Computed values

ordered Zr0.75Ti0.25S2, neutral Zr vacancy defect (VZr) in a sheet, 36-atom host supercell, chemical potentials taken from the elemental phases by hybrid DFT (HSE06) (remark: doubtful: it includes the strain energy of another functional's geometry) -> defect formation enthalpy ΔH_f 6.9 eV
MgZr3C2 (magnesium zirconium carbide) in P63/mmc, neutral Mg vacancy defect (VMg), 36-atom simulation cell by DFT (r2SCAN) -> near-Fermi-level density of states (DOS, window half-width ≈ 0.4 eV) 0.496 states/eV per atom
ScZrN2 (scandium zirconium nitride) in R-3m, (11-20) facet, 6.4 Å thick by HSE12s -> E_vac − E_F 2.7 eV
intermetallic CaMg5ZnCu in Imm2 by DFT (r2SCAN) -> bulk modulus B_0 39 GPa
LaPt2PdSi2 (lanthanum platinum palladium silicide) in P-3m1 by PET-OMAD-S (machine-learned potential) -> bulk modulus B_0 142 GPa
CaOBr, Cl-for-Br substitution (ClBr) in a sheet, 1/8 substitution by r2SCAN+rVV10 (remark: doubtful) -> VBM depth below vacuum 7.7 eV
Cu3FeSe4 (copper iron selenide) in P-43m, Ga-for-Fe substitution (GaFe), 1/4 substitution by DFT (r2SCAN) -> substitution energy E_sub 0.3 eV
CaMg2Ir in Cmcm, Pb substituting for Mg, 1 in 16 by DFT (r2SCAN) -> substitution energy E_sub 0.0 eV
Y2Pd4ZnSi3 in P-4m2, neutral Y interstitial, 30-atom cell by DFT (r2SCAN) -> near-Fermi-level density of states (DOS, window half-width ≈ 0.4 eV) 0.415 states/eV per atom
ordered CdS0.25Se0.75 in Pmn21, Sb-for-Se substitution (SbSe) (site 1 of 2), 1/12 substitution by DFT (r2SCAN) -> lattice parameter a 8.667 Å, cell length b 7.380 Å, c lattice constant 7.077 Å, mean dopant-site bond length (CN = 4) 2.790 Å, volume change per atom 1.217 %
SrNiGe3 (strontium nickel germanide) in I4mm, (100) facet, 8.7 Å thick by PET-OMat-S (machine-learned potential) -> surface formation energy 0.7 J m⁻²
TaNbN2 in P3m1, Sn substituting for Nb (site 1 of 4), 25% Sn by DFT (r2SCAN) -> near-Fermi-level density of states (DOS, window half-width ≈ 0.4 eV) 0.330 states/eV per atom